DFT results

Q: What does AM05 give for the Mo-Ni compound Mo3Ni in #65?
A: The heat of formation is 0.04 eV atom⁻¹.

Q: What does r2SCAN-L give for Cd6Si2N in Fm-3m?
A: The heat of formation is 0.43 eV atom⁻¹.

Task: estimate the DFT-r2SCAN result for Ca2Sn4SeS5 in #65.
Answer: heat of formation -1.07 eV atom⁻¹

Task: estimate the RPA@r2SCAN result for the Zr-Cr-Mn compound ZrCr2Mn in #216.
Answer: heat of formation 0.12 eV atom⁻¹

Q: What does DFT-r2SCAN give for Sc2B2O4SeS in #8?
A: The heat of formation is -2.58 eV atom⁻¹.

Q: What does DFT-PBEsol give for the Hf-Nb-Ga compound Hf2Nb2Ga in #139?
A: The heat of formation is -0.23 eV atom⁻¹.

Task: estimate the DFT-r2SCAN result for MgZn2CdS3Se in #8.
Answer: heat of formation -1.06 eV atom⁻¹

Q: What does DFT-r2SCAN give for the Hf-Zr-Cu compound HfZr2Cu in #123?
A: The heat of formation is -0.09 eV atom⁻¹.